| Compound | Space group | System | Method | Remark | Electron affinity [eV] |
|---|---|---|---|---|---|
| (010) monoclinic GaCaBaF7 surface | P2/c | a half-occupied layer of F termination above 2 F, from the bulk band edges | r²SCAN | - | 1.97 |
| BaMnPF | P4/nmm | (101) surface, ending in P over MnF, from the bulk band edges | r²SCAN | - | 2.86 |
| (001) monoclinic Sn2Be2As3P surface | C2 | Sn termination above As, from the bulk band edges | HSE06 | - | 3.87 |
| zircon (ZrSiO4) | - | (100) facet, O termination above ZrSiO2, from the bulk band edges | r²SCAN | - | 2.91 |
| (01-1) triclinic Bi2SrB4O10 surface | P-1 | O termination above O and Bi, from the bulk band edges | r²SCAN | - | 2.41 |
| Bi3AsS6 | P21/m | (10-1) surface, ending in S over Bi, from the bulk band edges | HSE06 | - | 4.84 |
| AgCuAl2S4 | I-42m | (103) surface, ending in half a plane of Ag over S, from the bulk band edges | r²SCAN | - | 3.59 |
| CuBSeS | I212121 | (012) surface, ending in S over Cu2B2Se2, from the bulk band edges | r²SCAN | - | 3.43 |
| (10-1) monoclinic lead sesquioxide surface | P2_1/c | O termination above O and O, from the bulk band edges | r²SCAN | - | 4.72 |
| Cs3AlGe2O7 | C2/c | (010) surface, ending in 2 Cs over O, from the bulk band edges | HSE06 | - | -0.03 |
| (100) tetragonal Bi5AgBa8 surface | I-4 | a half-occupied layer of AgBi termination above 2 Ba, from the bulk band edges | HSE06 | - | 2.41 |
| (10-11) hexagonal silver fluoride surface | P6_3/mmc | a half-occupied layer of F termination above Ag, from the bulk band edges | r²SCAN | - | 6.08 |
| (010) orthorhombic Cd4OS3 surface | Pmn2_1 | Cd termination above S, from the bulk band edges | HSE06 | - | 4.72 |
| LiAlSi | F-43m | (311) surface, ending in half a plane of Si over Li, from the bulk band edges | HSE06 | - | 3.46 |
| Ba2MgAl2As4 | C2/m | (20-1) surface, ending in half a plane of Mg over As, from the bulk band edges | HSE06 | - | 2.74 |
| (100) ReO3-type aluminum fluoride surface | - | a half-occupied layer of F termination above AlF2, from the bulk band edges | r²SCAN | - | 3.44 |
| (0001) hexagonal chromium dinitride surface | P6_3/mmc | N termination above Cr, from the bulk band edges | HSE06 | - | 6.45 |
| (010) M-yttrium tantalate surface | - | 2 O termination above Y, from the bulk band edges | HSE06 | - | 2.85 |
| (001) orthorhombic nickel selenite surface | Pnma | O termination above 2 O, from the bulk band edges | r2SCAN+U | - | 3.23 |
| (101) orthorhombic ErPS surface | Pnma | Er termination above Er and S, from the bulk band edges | HSE06 | 4f levels left out | 3.67 |
| (110) orthorhombic Hf2MgO5 surface | Cmcm | 2 O termination above O, from the bulk band edges | HSE06 | - | 1.30 |
| (110) tetragonal HgAg2GeTe4 surface | I-4 | AgGeTe2 termination above Te, from the bulk band edges | HSE06 | - | 4.46 |
| (10-11) rhombohedral Fe3V2Ge2 surface | R3m | a half-occupied layer of Ge termination above Fe, V, Fe, Ge and Fe, from the bulk band edges | r²SCAN | - | 4.18 |
| (010) orthorhombic Zn4CdTe4Se surface | Imm2 | Zn termination above Te, Te, Zn and CdSe, from the bulk band edges | HSE06 | - | 3.60 |
| (011) weberite-type AlZnAg2F7 surface | - | 2 F termination above F, from the bulk band edges | r²SCAN | - | 5.03 |
| (110) monoclinic potassium yttrium tungstate surface | - | O termination above 2 O, from the bulk band edges | r²SCAN | - | 3.19 |
| (100) monoclinic PtGeSeS2 surface | C2/m | S termination above PtS, from the bulk band edges | r2SCAN+rVV10 | - | 4.70 |
| Dy2Be2GeO7 | P-421m | (101) surface, ending in BeO (out of BeO2) over O (out of BeO2) and DyO, from the bulk band edges | HSE06 | 4f levels left out | 1.90 |
| CuGaSeS | I212121 | (011) surface, ending in Cu over Se, from the bulk band edges | HSE06 | - | 3.92 |
| Cu6TaNbS8 | P-4m2 | (110) surface, ending in half a plane of Cu over 4 S, from the bulk band edges | r²SCAN | - | 2.88 |
| (10-10) hexagonal NH6InP2O6 surface | P6_3mc | a half-occupied layer of H2P2 termination above O, from the bulk band edges | HSE06 | - | 1.28 |
| (110) orthorhombic Mg2AsN3 surface | Cmc2_1 | N termination above MgAsN, from the bulk band edges | HSE06 | - | 2.32 |